DFT results

Formula; Space group; System; Theory; Remark; Result
KYRuH6; F-43m, No. 216; neutral hydrogen self-interstitial (H(i)), calculated in a cell of 36 atoms; HSE06; -; "computed maximum bandgap in the neighbourhood of the Fermi energy 3.068 eV; computed energy gap between occupied and unoccupied states 0.000 eV"
Ba3MnSn2O9; P-3m1, No. 164; -; PBEsol; -; "computed maximum bandgap in the neighbourhood of the Fermi energy 0.716 eV; computed energy gap between occupied and unoccupied states 0.716 eV"
CaHfO3; Imma, No. 74; -; r2SCAN; -; "computed maximum bandgap in the neighbourhood of the Fermi energy 4.694 eV; computed energy gap between occupied and unoccupied states 4.694 eV"
GaAl5P4As2; P3m1, No. 156; zinc substituting for aluminum (Zn(Al)) (site 1 of 5), 5% Zn doping; MN15; doubtful: the k-mesh, or the interpolation on it, may be too coarse; computed maximum bandgap in the neighbourhood of the Fermi energy 1.655 eV